formula & space group & theory & result \\
\hline
La$_{2}$Ag$_{2}$Ti$_{3}$O$_{10}$ & I4/mmm & r2SCAN & m$_{n}$* parallel to the (001) plane 0.44 mₑ \\
K$_{2}$AgRhBr$_{6}$ & P-3m1 & r2SCAN+rVV10 & m$_{n}$* parallel to the (001) plane 0.71 mₑ; m$_{e}$*[001] 5.7 mₑ \\